DFT results

Crystal, System, Method, Remark, "log₁₀[r(1 Torr, 25 °C)/s⁻¹] for reaction from the gas phase (r per free site)", "log₁₀[r(1 Torr, 250 °C)/s⁻¹] for reaction from the gas phase (r per free site)", "log₁₀[r(1 Torr, 600 °C)/s⁻¹] for reaction from the gas phase (r per free site)", "log10 k (k in s⁻¹, reaction from the adsorbed state, 25 °C)", "log10 k (k in s⁻¹, reaction from the adsorbed state, 250 °C)"
(101)-oriented α-cristobalite SiO₂ with 4.9 single surface silanol groups per square nanometer, "etch step (*CH2)SiF3 + H2O(g) → *CH3 + SiF3(OH)(g) (H2O breaking the last Si-C back bond), cell area 1.63 nm²", transition-state theory on RPBE//r²SCAN+rVV10, r2SCAN+rVV10 missed its lab check on barriers, -29.8, -16.4, -9.2, -23.4, -8.6